First-principles data

InAu<sub>2</sub>Zr<sub>2</sub> [P4/mbm] was studied in DFT-LDA, where its electronic density of states near the Fermi level (within about 0.2 eV) equals 0.606 states/eV per atom.
CuNiSe<sub>2</sub>S<sub>2</sub> [P2/m] ([001] axis strained uniaxially by +1.5%) was studied in GGA-PBEsol, where its electronic density of states near the Fermi level (within about 0.2 eV) equals 0.544 states/eV per atom, its strain energy per atom equals 0.699 meV/atom and its σ (uniaxial, tension positive) equals 0.947 GPa.
AgNiPdSn [P3m1] was studied in GGA-PBEsol (remark: doubtful), where its electronic density of states near the Fermi level (within about 0.2 eV) equals 0.634 states/eV per atom.
PbCuCoRe [F-43m] (using the MnCoCuPb cell parameters) was studied in GGA-PBEsol, where its electronic density of states near the Fermi level (within about 0.2 eV) equals 0.908 states/eV per atom, its ⟨v<sub>F</sub>⟩ equals 2.378 10⁵ m/s, its spin polarisation near the Fermi level equals -21.14 % and its maximum local spin moment equals 1.103 Bohr magnetons.